First-principles data

Within r²SCAN+rVV10, tetragonal GaTi4Hf2CsSi9Te2 in P-4m2, no. 115 (remark: with spin-orbit coupling) is found to have an energy above the convex hull of competing phases of 62 meV atom⁻¹.
LiVO2(OH)2 in P1 was studied in r²SCAN+rVV10, where its energy above the convex hull of competing phases equals 68 meV atom⁻¹.
Within DFT-r2SCAN, trigonal Ga4BaO7 in P312, no. 149 is found to have an energy above the convex hull of competing phases of 7 meV atom⁻¹.
Within DFT-r2SCAN, orthorhombic Ta19O20 in Cmmm, no. 65 is found to have an energy above the convex hull of competing phases of 43 meV atom⁻¹, an atomisation energy per atom of 7.53 eV per atom and a total DOS at the Fermi energy of 0.22 per eV per atom.
Within r²SCAN+rVV10, orthorhombic Ta5BiAg6Cs12Te24 in F222, no. 22 is found to have an energy above the convex hull of competing phases of 29 meV atom⁻¹.
Within DFT-r2SCAN, cubic HfCu3LiTe4 in P-43m, no. 215 is found to have an energy above the convex hull of competing phases of 36 meV atom⁻¹.
Within DFT-r2SCAN, triclinic Al18Zn7Mo9MgGe in P1, no. 1 is found to have an energy above the convex hull of competing phases of 38 meV atom⁻¹ and a total DOS at the Fermi energy of 0.15 per eV per atom.
Within r²SCAN+U, tetragonal LiCaMg4Cr4Si5O24As in I-4c2, no. 120 is found to have an energy above the convex hull of competing phases of 50 meV atom⁻¹.
Within r²SCAN+rVV10, HfPtSn in F-43m is found to have an energy above the convex hull of competing phases of -221 meV atom⁻¹.
Within DFT-r2SCAN, rhombohedral Sn5Pt8Rh15 in R-3m, no. 166 is found to have an energy above the convex hull of competing phases of 35 meV atom⁻¹ and a total DOS at the Fermi energy of 0.85 per eV per atom.
triclinic (H3O)8NiSn3Cl24·32H2O in P-1, no. 2 was studied in r²SCAN+rVV10, where its energy above the convex hull of competing phases equals 12 meV atom⁻¹ and its atomisation energy per atom equals 3.41 eV per atom.
Within DFT-r2SCAN, NbAu2 in I4/mmm (remark: with spin-orbit coupling) is found to have an energy above the convex hull of competing phases of 39 meV atom⁻¹.
orthorhombic ThP2O7 in P212121, no. 19 was studied in DFT-r2SCAN, where its energy above the convex hull of competing phases equals 12 meV atom⁻¹.
monoclinic Re3Mo4W4Si22 in C2/m, no. 12 was studied in DFT-r2SCAN (remark: with spin-orbit coupling), where its energy above the convex hull of competing phases equals 41 meV atom⁻¹.
cubic In4CdCaSe4S4 in F-43m, no. 216 was studied in r²SCAN+rVV10, where its energy above the convex hull of competing phases equals 99 meV atom⁻¹.
triclinic Fe5Mn3VMg6H30 in P1, no. 1 was studied in DFT-r2SCAN, where its energy above the convex hull of competing phases equals 24 meV atom⁻¹.
Ba2Sr2GeTe2 in I-4 was studied in r²SCAN+rVV10 (remark: with spin-orbit coupling), where its energy above the convex hull of competing phases equals 61 meV atom⁻¹.
tetragonal PbPd6Mn3 in P4/mmm, no. 123 was studied in DFT-r2SCAN, where its energy above the convex hull of competing phases equals 2 meV atom⁻¹ and its total DOS at the Fermi energy equals 0.23 per eV per atom.
Within r²SCAN+rVV10, AgGa15O16F16 in P2 is found to have an energy above the convex hull of competing phases of 37 meV atom⁻¹.
Within DFT-r2SCAN, MnSc4AlNb6O24 in P-1 is found to have an energy above the convex hull of competing phases of 16 meV atom⁻¹.
hexagonal HfCaN2 in P63/mmc, no. 194 was studied in DFT-r2SCAN, where its energy above the convex hull of competing phases equals 30 meV atom⁻¹.
monoclinic TaSrF7 in P21/m, no. 11 was studied in DFT-r2SCAN, where its energy above the convex hull of competing phases equals -102 meV atom⁻¹.
orthorhombic RuNbSi2 in Pnma, no. 62 was studied in DFT-r2SCAN, where its energy above the convex hull of competing phases equals 24 meV atom⁻¹, its atomisation energy per atom equals 6.16 eV per atom and its total DOS at the Fermi energy equals 0.41 per eV per atom.
monoclinic Ni16Ge15Te in Pm, no. 6 was studied in DFT-r2SCAN, where its energy above the convex hull of competing phases equals 74 meV atom⁻¹, its atomisation energy per atom equals 4.40 eV per atom and its total DOS at the Fermi energy equals 0.35 per eV per atom.
Within r²SCAN+rVV10, orthorhombic ordered Cs0.5K0.5Al3O2N2 in C222, no. 21 is found to have an energy above the convex hull of competing phases of 149 meV atom⁻¹.
Within r²SCAN+rVV10, orthorhombic Bi5Y3O8I4Br4 in Cmm2, no. 35 (remark: with spin-orbit coupling) is found to have an energy above the convex hull of competing phases of 44 meV atom⁻¹.
calcium ferrite-type TiCrNaO4 was studied in DFT-r2SCAN, where its energy above the convex hull of competing phases equals -7 meV atom⁻¹.
Within DFT-r2SCAN, tetragonal IrV4 in I4/m, no. 87 (remark: with spin-orbit coupling) is found to have an energy above the convex hull of competing phases of 41 meV atom⁻¹.
monoclinic Y4N2Te3 in C2/m, no. 12 was studied in DFT-r2SCAN, where its energy above the convex hull of competing phases equals 46 meV atom⁻¹.
Within DFT-r2SCAN, cubic Al12In4Mg13 in I-43m, no. 217 is found to have an energy above the convex hull of competing phases of 72 meV atom⁻¹ and a total DOS at the Fermi energy of 0.40 per eV per atom.
Within DFT-r2SCAN, NbN in P-62m is found to have an energy above the convex hull of competing phases of -103 meV atom⁻¹ and a total DOS at the Fermi energy of 0.12 per eV per atom.
Hf3Ru4Bi in Im-3m was studied in r²SCAN+rVV10 (remark: with spin-orbit coupling), where its energy above the convex hull of competing phases equals 168 meV atom⁻¹.